- Co(acac)3 adsorbed on Co/Si-terminated CoSi(100) precovered with 10.2 H per nm², 1.56 nm² cell, acac: acetylacetonate: rev-vdW-DF2 (remark: this method missed its lab check on clean surfaces; it binds differently on the clean surface) adsorption energy penalty vs. the clean surface (positive = weaker binding) 1.46 eV
- Mo((CH3)3CN)2Cl2 adsorbed on Mo(110) precovered with 6.8 Cl per nm², surface cell area 1.75 nm²: r²SCAN+rVV10//rev-vdW-DF2 (remark: the same calculation in rev-vdW-DF2 missed its lab check on clean surfaces; a ligand has nearly left the adsorbed molecule; an adsorbed state may be short-lived; it may split as it lands) adsorption energy penalty vs. the clean surface (positive = weaker binding) 3.75 eV
- H2 adsorbed on Si-terminated PtSi(011) (axes b < a < c) precovered with 15.8 Si per nm², 1.58 nm² cell: rev-vdW-DF2 (remark: this method missed its lab check on clean surfaces; an adsorbed state may be short-lived; the search may have missed a lower arrangement of the layer) adsorption energy penalty vs. the clean surface (positive = weaker binding) -0.02 eV
- SiH2I2 on Ni/Si-terminated NiSi(111) in the presence of preadsorbed PF3 (2.6 × 10¹⁴ cm⁻²), surface cell area 1.16 nm²: r²SCAN+rVV10//rev-vdW-DF2 (remark: the same calculation in rev-vdW-DF2 missed its lab check on clean surfaces; it may split as it lands; an adsorbed state may be short-lived) adsorption energy penalty vs. the clean surface (positive = weaker binding) 0.22 eV
- CH3 on Al3Sc(111) (Al/Sc termination) precovered by N,N′-dimethylacetamidinate at 2.5 per nm², 2.03 nm² cell, Me-amd: N,N'-dimethylacetamidinate: RPBE//rev-vdW-DF2 (remark: the same calculation in rev-vdW-DF2 missed its lab check on clean surfaces; the clean surface's cell may differ in width) adsorption energy penalty vs. the clean surface (positive = weaker binding) 0.33 eV
- TiI4 on the Al-terminated (110) surface of γ-TiAl bearing 6.6 I atoms per nm², surface cell area 1.37 nm²: optB88-vdW//rev-vdW-DF2 (remark: the same calculation in rev-vdW-DF2 missed its lab check on clean surfaces; the surface itself rearranges; may include a further rebuilding of the surface; it binds differently on the clean surface) adsorption energy penalty vs. the clean surface (positive = weaker binding) 0.40 eV
- TiI4 on Al-terminated Al3Ti(110) with a preadsorbed C2H5 density of 5.7 × 10¹⁴ cm⁻², surface cell area 1.4 nm²: optB88-vdW//rev-vdW-DF2 (remark: the same calculation in rev-vdW-DF2 missed its lab check on clean surfaces; it binds differently on the clean surface) adsorption energy penalty vs. the clean surface (positive = weaker binding) 1.73 eV
- HCOO coadsorbed with EtCp on Rh(111) (EtCp preadsorbed at 1.9 nm⁻²), surface cell area 1.57 nm²: RPBE//rev-vdW-DF2 (remark: the same calculation in rev-vdW-DF2 missed its lab check on clean surfaces; the clean surface's cell may differ in width) adsorption energy penalty vs. the clean surface (positive = weaker binding) -0.03 eV
- SiH3N(CH3)2 on IrSi(011) (axes b < a < c), Si termination, precovered with 7.6 Cl per nm², surface cell area 1.57 nm²: optB88-vdW//rev-vdW-DF2 (remark: the same calculation in rev-vdW-DF2 missed its lab check on clean surfaces; it may split as it lands; a pose with a barely broken bond is lower; an adsorbed state may be short-lived; it binds differently on the clean surface) adsorption energy penalty vs. the clean surface (positive = weaker binding) 0.87 eV
- CH3O adsorbate on the Ir(211) slab with a pre-existing adlayer of 1.6 Cp rings/nm², surface cell area 1.82 nm²: RPBE//rev-vdW-DF2 (remark: the same calculation in rev-vdW-DF2 missed its lab check on clean surfaces; the clean surface's cell may differ in width) adsorption energy penalty vs. the clean surface (positive = weaker binding) 0.17 eV
- RuOF4 adsorbed on Zn-precovered Ru(0001) with 15.7 Zn atoms per nm², surface cell area 1.02 nm²: r²SCAN+rVV10//rev-vdW-DF2 (remark: the same calculation in rev-vdW-DF2 missed its lab check on clean surfaces; an adsorbed state may be short-lived; it binds differently on the clean surface) adsorption energy penalty vs. the clean surface (positive = weaker binding) 1.68 eV
- SiH3 adsorbed on Si-terminated MnP-type RhSi(011) (axes b < a < c) precovered with 8.8 Cl per nm², surface cell area 1.58 nm²: rev-vdW-DF2 (remark: this method missed its lab check on clean surfaces; an adsorbed state may be short-lived) adsorption energy penalty vs. the clean surface (positive = weaker binding) 0.25 eV
- MoF5 on Si-terminated Mo3Si(110) with a preadsorbed CH3 density of 5.9 × 10¹⁴ cm⁻², surface cell area 1.35 nm²: RPBE//rev-vdW-DF2 (remark: the same calculation in rev-vdW-DF2 missed its lab check on clean surfaces; the layer rearranges into a higher form than its reference, and a lower one may exist; an adsorbed state may be short-lived) adsorption energy penalty vs. the clean surface (positive = weaker binding) 1.85 eV
- CCHCHCHCC(ads) on Si-terminated t-WSi2(112) with preadsorbed Si (14.5 nm⁻²), surface cell area 1.24 nm²: rev-vdW-DF2 (remark: this method missed its lab check on clean surfaces; the surface itself rearranges; the layer rearranges into a higher form than its reference, and a lower one may exist; the search may have missed a lower arrangement of the layer; the clean surface was searched harder than the layer) adsorption energy penalty vs. the clean surface (positive = weaker binding) 0.18 eV
- SiH3CH3 adsorbed on Ni-terminated δ-Ni2Si(100) (axes b < a < c) precovered with 7.6 CH3 per nm², 1.05 nm² cell: r²SCAN+rVV10//rev-vdW-DF2 (remark: the same calculation in rev-vdW-DF2 missed its lab check on clean surfaces; it may split as it lands; it binds differently on the clean surface) adsorption energy penalty vs. the clean surface (positive = weaker binding) 1.85 eV
- atomic H adsorbed on Si-terminated tetragonal MoSi2(112) precovered with 3.6 (Cp) per nm², surface cell area 1.65 nm²: rev-vdW-DF2 (remark: this method missed its lab check on clean surfaces; the search may have missed a lower arrangement of the layer; the clean surface's cell may differ in width) adsorption energy penalty vs. the clean surface (positive = weaker binding) 0.30 eV
- atomic H adsorbed on Si-terminated CoSi2(111) precovered with 2.7 (Cp) per nm², surface cell area 1.49 nm²: optB88-vdW//rev-vdW-DF2 (remark: the same calculation in rev-vdW-DF2 missed its lab check on clean surfaces; the search may have missed a lower arrangement of the layer; the clean surface's cell may differ in width) adsorption energy penalty vs. the clean surface (positive = weaker binding) -0.01 eV
- Ru/Si-terminated CsCl-type RuSi(110) precovered with 12.3 O per nm², with SiH3SiH2SiH2 adsorbed, surface cell area 0.97 nm²: rev-vdW-DF2 (remark: this method missed its lab check on clean surfaces; the surface itself rearranges; the layer rearranges into a lower form than its reference; an adsorbate has partly split; the search may have missed a lower arrangement of the layer; may include a further rebuilding of the surface) adsorption energy penalty vs. the clean surface (positive = weaker binding) 3.10 eV
- SiH2I adsorbed on Br-precovered (6.5 nm⁻²) Si-terminated NbSi2(10-12), surface cell area 1.53 nm²: RPBE//rev-vdW-DF2 (remark: the same calculation in rev-vdW-DF2 missed its lab check on clean surfaces; the surface itself rearranges; the layer rearranges into a higher form than its reference, and a lower one may exist; a bond is so stretched that an adsorbate may be little more than its pieces; the clean surface was searched harder than the layer) adsorption energy penalty vs. the clean surface (positive = weaker binding) 1.54 eV
- Ru(C6H6)(chd) adsorbed on Al-terminated RuAl(100) precovered with 1.9 CH3CH(CH2)CH3 per nm², 1.61 nm² cell, chd: 1,3-cyclohexadiene: rev-vdW-DF2 (remark: this method missed its lab check on clean surfaces; it binds differently on the clean surface) adsorption energy penalty vs. the clean surface (positive = weaker binding) -0.15 eV
- SiH3N(CH3)2 adsorbed on Si-terminated C54-TiSi2(111) precovered with 3.9 (Cp) per nm², surface cell area 1.82 nm²: RPBE//rev-vdW-DF2 (remark: the same calculation in rev-vdW-DF2 missed its lab check on clean surfaces; it may split as it lands; an adsorbed state may be short-lived; the layer has a lower arrangement that the search missed; the clean surface's cell may differ in width; it binds differently on the clean surface) adsorption energy penalty vs. the clean surface (positive = weaker binding) 0.22 eV
- Al(CH3)3 adsorbed on Al-terminated θ-CuAl2(001) precovered with 3.8 (Cp) per nm², surface cell area 1.83 nm²: RPBE//rev-vdW-DF2 (remark: the same calculation in rev-vdW-DF2 missed its lab check on clean surfaces; the surface itself rearranges; the search may have missed a lower arrangement of the layer; the clean surface's cell may differ in width; it binds differently on the clean surface) adsorption energy penalty vs. the clean surface (positive = weaker binding) 0.22 eV
- Ni(CH2CHCH2)Cp adsorbed on Si-terminated NiSi2(111) precovered with 7.8 Cl per nm², 1.15 nm² cell: r²SCAN+rVV10//rev-vdW-DF2 (remark: the same calculation in rev-vdW-DF2 missed its lab check on clean surfaces; it binds differently on the clean surface) adsorption energy penalty vs. the clean surface (positive = weaker binding) 1.21 eV
- Al(CH3)3 on Al/Co-terminated CoAl(110) in the presence of preadsorbed CO (6.6 × 10¹⁴ cm⁻²), surface cell area 0.91 nm²: RPBE//rev-vdW-DF2 (remark: the same calculation in rev-vdW-DF2 missed its lab check on clean surfaces; an adsorbed state may be short-lived; it may split as it lands; it binds differently on the clean surface) adsorption energy penalty vs. the clean surface (positive = weaker binding) 0.74 eV